lutetium manganese fluoride LuMnF₇ (space group P2₁/m) by r2SCAN+U shifted to the HSE06 gap => direct absorption edge (α = 1 μm⁻¹) 4.87 eV, calculated optical absorption onset relative to Eg 0.14 eV, direct absorption edge (α = 10 μm⁻¹) 5.17 eV, direct optical absorption coefficient α at λ = 589 nm 0.00 per μm, photovoltaic efficiency limit of a 0.5 μm film from direct optical transitions 0.0 %
potassium indium plutonium chloride K₂InPuCl₆ (space group P2₁/c) by r2SCAN+rVV10 shifted to the HSE06 gap => direct absorption edge (α = 1 μm⁻¹) 3.45 eV, calculated optical absorption onset relative to Eg 0.34 eV, direct absorption edge (α = 10 μm⁻¹) 5.53 eV, direct optical absorption coefficient α at λ = 589 nm 0.00 per μm, photovoltaic efficiency limit of a 0.5 μm film from direct optical transitions 0.8 %
C6H10N2Na2O10S2Zn (space group P21/c) by r2SCAN+rVV10 shifted to the HSE06 gap => direct absorption edge (α = 1 μm⁻¹) 6.46 eV, calculated optical absorption onset relative to Eg 0.30 eV, direct absorption edge (α = 10 μm⁻¹) 7.50 eV, direct optical absorption coefficient α at λ = 589 nm 0.00 per μm, photovoltaic efficiency limit of a 0.5 μm film from direct optical transitions 0.0 %
C₁₆H₂₄CaN₆O₁₀S₄ (space group P1̄) by r2SCAN+rVV10 shifted to the HSE06 gap => direct absorption edge (α = 1 μm⁻¹) 3.59 eV, calculated optical absorption onset relative to Eg 0.00 eV, direct absorption edge (α = 10 μm⁻¹) 3.59 eV, direct optical absorption coefficient α at λ = 589 nm 0.00 per μm, photovoltaic efficiency limit of a 0.5 μm film from direct optical transitions 0.9 %
francium potassium palladium fluoride FrK₂PdF₅ (space group P4/mbm) by r2SCAN shifted to the HSE06 gap => direct absorption edge (α = 1 μm⁻¹) 5.22 eV, calculated optical absorption onset relative to Eg 0.61 eV, direct absorption edge (α = 10 μm⁻¹) 7.18 eV, direct optical absorption coefficient α at λ = 589 nm 0.00 per μm, photovoltaic efficiency limit of a 0.5 μm film from direct optical transitions 0.0 %
magnesium aluminum oxide MgAl₁₀O₁₆ (space group R3m) by r2SCAN shifted to the HSE06 gap => direct absorption edge (α = 1 μm⁻¹) 6.98 eV, calculated optical absorption onset relative to Eg 0.41 eV, direct absorption edge (α = 10 μm⁻¹) 7.99 eV, direct optical absorption coefficient α at λ = 589 nm 0.00 per μm, photovoltaic efficiency limit of a 0.5 μm film from direct optical transitions 0.0 %
BaZnMn2F8 (space group P2/m) by r2SCAN+U shifted to the HSE06 gap => direct absorption edge (α = 1 μm⁻¹) 5.98 eV, calculated optical absorption onset relative to Eg 1.24 eV, direct absorption edge (α = 10 μm⁻¹) 7.66 eV, direct optical absorption coefficient α at λ = 589 nm 0.00 per μm, photovoltaic efficiency limit of a 0.5 μm film from direct optical transitions 0.0 %
C₁₀H₂₄Cl₂GeP₂ (space group C2/c) by r2SCAN+rVV10 shifted to the HSE06 gap => direct absorption edge (α = 1 μm⁻¹) 4.90 eV, calculated optical absorption onset relative to Eg 0.06 eV, direct absorption edge (α = 10 μm⁻¹) 4.98 eV, direct optical absorption coefficient α at λ = 589 nm 0.00 per μm, photovoltaic efficiency limit of a 0.5 μm film from direct optical transitions 0.0 %
potassium thallium indium chloride KTl₂In₃Cl₆ (space group C2/m) by r2SCAN+rVV10 shifted to the HSE06 gap => direct absorption edge (α = 1 μm⁻¹) 2.86 eV, calculated optical absorption onset relative to Eg 0.03 eV, direct absorption edge (α = 10 μm⁻¹) 3.48 eV, direct optical absorption coefficient α at λ = 589 nm 0.00 per μm, photovoltaic efficiency limit of a 0.5 μm film from direct optical transitions 6.1 %
Ga₂Al₄O₈(O₂) (space group Pnnm) by r2SCAN shifted to the HSE06 gap => direct absorption edge (α = 1 μm⁻¹) 5.91 eV, calculated optical absorption onset relative to Eg 0.24 eV, direct absorption edge (α = 10 μm⁻¹) 6.28 eV, direct optical absorption coefficient α at λ = 589 nm 0.00 per μm, photovoltaic efficiency limit of a 0.5 μm film from direct optical transitions 0.0 %
C12H8N2O6S (space group Pmn21) by r2SCAN+rVV10 shifted to the HSE06 gap => direct absorption edge (α = 1 μm⁻¹) 3.96 eV, calculated optical absorption onset relative to Eg 0.04 eV, direct absorption edge (α = 10 μm⁻¹) 4.12 eV, direct optical absorption coefficient α at λ = 589 nm 0.00 per μm, photovoltaic efficiency limit of a 0.5 μm film from direct optical transitions 0.0 %
barium calcium molybdenum nitride BaCa₂MoN₄ (space group Pbca) by r2SCAN shifted to the HSE06 gap => direct absorption edge (α = 1 μm⁻¹) 3.44 eV, calculated optical absorption onset relative to Eg 0.03 eV, direct absorption edge (α = 10 μm⁻¹) 3.57 eV, direct optical absorption coefficient α at λ = 589 nm 0.00 per μm, photovoltaic efficiency limit of a 0.5 μm film from direct optical transitions 1.5 %
ThS₂Cl₂ (space group C2/m) by r2SCAN+rVV10 shifted to the HSE06 gap => direct absorption edge (α = 1 μm⁻¹) 3.59 eV, calculated optical absorption onset relative to Eg 0.61 eV, direct absorption edge (α = 10 μm⁻¹) 4.37 eV, direct optical absorption coefficient α at λ = 589 nm 0.00 per μm, photovoltaic efficiency limit of a 0.5 μm film from direct optical transitions 1.2 %
barium cobalt fluoride Ba₆Co₇F₂₆ (space group Cm) by r2SCAN+U shifted to the HSE06 gap => direct absorption edge (α = 1 μm⁻¹) 6.22 eV, calculated optical absorption onset relative to Eg 1.46 eV, direct absorption edge (α = 10 μm⁻¹) 7.43 eV, direct optical absorption coefficient α at λ = 589 nm 0.00 per μm, photovoltaic efficiency limit of a 0.5 μm film from direct optical transitions 0.0 %
Rb4TlI5 (space group Immm) by r2SCAN+rVV10 shifted to the HSE06 gap => direct absorption edge (α = 1 μm⁻¹) 4.17 eV, calculated optical absorption onset relative to Eg 0.03 eV, direct absorption edge (α = 10 μm⁻¹) 4.17 eV, direct optical absorption coefficient α at λ = 589 nm 0.00 per μm, photovoltaic efficiency limit of a 0.5 μm film from direct optical transitions 0.0 %
potassium chlorosulfate (space group P3̄m1) by r2SCAN shifted to the HSE06 gap => direct absorption edge (α = 1 μm⁻¹) 6.73 eV, calculated optical absorption onset relative to Eg 0.73 eV, direct absorption edge (α = 10 μm⁻¹) 7.28 eV, direct optical absorption coefficient α at λ = 589 nm 0.00 per μm, photovoltaic efficiency limit of a 0.5 μm film from direct optical transitions 0.0 %
sodium calcium technetium nitride NaCa₂TcN₄ (space group Pmn2₁) by r2SCAN shifted to the HSE06 gap => direct absorption edge (α = 1 μm⁻¹) 3.29 eV, calculated optical absorption onset relative to Eg 0.08 eV, direct absorption edge (α = 10 μm⁻¹) 3.38 eV, direct optical absorption coefficient α at λ = 589 nm 0.00 per μm, photovoltaic efficiency limit of a 0.5 μm film from direct optical transitions 2.3 %
thallium strontium neptunium fluoride Tl₂SrNpF₈ (space group Pmmm) by r2SCAN shifted to the HSE06 gap => direct absorption edge (α = 1 μm⁻¹) 3.91 eV, calculated optical absorption onset relative to Eg 0.45 eV, direct absorption edge (α = 10 μm⁻¹) 6.61 eV, direct optical absorption coefficient α at λ = 589 nm 0.00 per μm, photovoltaic efficiency limit of a 0.5 μm film from direct optical transitions 0.4 %
rubidium titanium fluoride RbTiF₄ (space group P4/mbm) by r2SCAN+U shifted to the HSE06 gap => direct absorption edge (α = 1 μm⁻¹) 5.31 eV, calculated optical absorption onset relative to Eg 1.87 eV, direct absorption edge (α = 10 μm⁻¹) 5.46 eV, direct optical absorption coefficient α at λ = 589 nm 0.00 per μm, photovoltaic efficiency limit of a 0.5 μm film from direct optical transitions 0.0 %
CdV2O6 (space group C2/m) by r2SCAN shifted to the HSE06 gap => direct absorption edge (α = 1 μm⁻¹) 4.26 eV, calculated optical absorption onset relative to Eg 0.12 eV, direct absorption edge (α = 10 μm⁻¹) 4.46 eV, direct optical absorption coefficient α at λ = 589 nm 0.00 per μm, photovoltaic efficiency limit of a 0.5 μm film from direct optical transitions 0.0 %
Li₆NI₂Br (space group I4/m) by r2SCAN shifted to the HSE06 gap => direct absorption edge (α = 1 μm⁻¹) 3.71 eV, calculated optical absorption onset relative to Eg 0.17 eV, direct absorption edge (α = 10 μm⁻¹) 4.20 eV, direct optical absorption coefficient α at λ = 589 nm 0.00 per μm, photovoltaic efficiency limit of a 0.5 μm film from direct optical transitions 0.5 %
CsAlVO(PO₄)₂·H₂O (space group P2₁/c) by r2SCAN+U shifted to the HSE06 gap => direct absorption edge (α = 1 μm⁻¹) 5.47 eV, calculated optical absorption onset relative to Eg 1.11 eV, direct absorption edge (α = 10 μm⁻¹) 7.01 eV, direct optical absorption coefficient α at λ = 589 nm 0.00 per μm, photovoltaic efficiency limit of a 0.5 μm film from direct optical transitions 0.0 %
SrCaH₂Cl₂ (space group P4mm) by r2SCAN shifted to the HSE06 gap => direct absorption edge (α = 1 μm⁻¹) 5.04 eV, calculated optical absorption onset relative to Eg 0.04 eV, direct absorption edge (α = 10 μm⁻¹) 6.02 eV, direct optical absorption coefficient α at λ = 589 nm 0.00 per μm, photovoltaic efficiency limit of a 0.5 μm film from direct optical transitions 0.0 %
Cs5Br2Cl3 (space group C2/m) by r2SCAN+rVV10 shifted to the HSE06 gap => direct absorption edge (α = 1 μm⁻¹) 5.80 eV, calculated optical absorption onset relative to Eg 0.07 eV, direct absorption edge (α = 10 μm⁻¹) 6.46 eV, direct optical absorption coefficient α at λ = 589 nm 0.00 per μm, photovoltaic efficiency limit of a 0.5 μm film from direct optical transitions 0.0 %
rubidium potassium indium chloride RbKIn₂Cl₄ (space group P2/m) by r2SCAN+rVV10 shifted to the HSE06 gap => direct absorption edge (α = 1 μm⁻¹) 4.00 eV, calculated optical absorption onset relative to Eg 0.45 eV, direct absorption edge (α = 10 μm⁻¹) 4.29 eV, direct optical absorption coefficient α at λ = 589 nm 0.00 per μm, photovoltaic efficiency limit of a 0.5 μm film from direct optical transitions 0.2 %
rubidium thallium indium oxide Rb₃TlIn₂O₆ (space group C2/m) by r2SCAN shifted to the HSE06 gap => direct absorption edge (α = 1 μm⁻¹) 3.27 eV, calculated optical absorption onset relative to Eg 0.42 eV, direct absorption edge (α = 10 μm⁻¹) 3.93 eV, direct optical absorption coefficient α at λ = 589 nm 0.00 per μm, photovoltaic efficiency limit of a 0.5 μm film from direct optical transitions 2.3 %
barium iron aluminum fluoride Ba₂Fe₂AlF₁₁ (space group P3₂) by r2SCAN+U shifted to the HSE06 gap => direct absorption edge (α = 1 μm⁻¹) 6.73 eV, calculated optical absorption onset relative to Eg 2.73 eV, direct absorption edge (α = 10 μm⁻¹) 8.26 eV, direct optical absorption coefficient α at λ = 589 nm 0.00 per μm, photovoltaic efficiency limit of a 0.5 μm film from direct optical transitions 0.0 %
C₁₉H₁₇NS (space group P1̄) by r2SCAN+rVV10 shifted to the HSE06 gap => direct absorption edge (α = 1 μm⁻¹) 4.83 eV, calculated optical absorption onset relative to Eg 0.09 eV, direct absorption edge (α = 10 μm⁻¹) 5.26 eV, direct optical absorption coefficient α at λ = 589 nm 0.00 per μm, photovoltaic efficiency limit of a 0.5 μm film from direct optical transitions 0.0 %
rubidium sodium rhenium bromide RbNaReBr₆ (space group P3̄1c) by r2SCAN+rVV10 shifted to the HSE06 gap => direct absorption edge (α = 1 μm⁻¹) 3.06 eV, calculated optical absorption onset relative to Eg 0.13 eV, direct absorption edge (α = 10 μm⁻¹) 3.17 eV, direct optical absorption coefficient α at λ = 589 nm 0.00 per μm, photovoltaic efficiency limit of a 0.5 μm film from direct optical transitions 2.5 %
TlInP₂S₆ (space group P1̄) by r2SCAN+rVV10 shifted to the HSE06 gap => direct absorption edge (α = 1 μm⁻¹) 3.03 eV, calculated optical absorption onset relative to Eg 0.26 eV, direct absorption edge (α = 10 μm⁻¹) 3.47 eV, direct optical absorption coefficient α at λ = 589 nm 0.00 per μm, photovoltaic efficiency limit of a 0.5 μm film from direct optical transitions 4.1 %
Rb3Cu2CoF9 (space group Cm) by r2SCAN+U shifted to the HSE06 gap => direct absorption edge (α = 1 μm⁻¹) 3.67 eV, calculated optical absorption onset relative to Eg 0.64 eV, direct absorption edge (α = 10 μm⁻¹) 3.70 eV, direct optical absorption coefficient α at λ = 589 nm 0.00 per μm, photovoltaic efficiency limit of a 0.5 μm film from direct optical transitions 0.5 %
Bi₂Hg₃S₂Cl₈ (space group C2/m) by r2SCAN shifted to the HSE06 gap with spin–orbit coupling => direct absorption edge (α = 1 μm⁻¹) 3.44 eV, calculated optical absorption onset relative to Eg 0.00 eV, direct absorption edge (α = 10 μm⁻¹) 3.68 eV, direct optical absorption coefficient α at λ = 589 nm 0.00 per μm, photovoltaic efficiency limit of a 0.5 μm film from direct optical transitions 1.5 %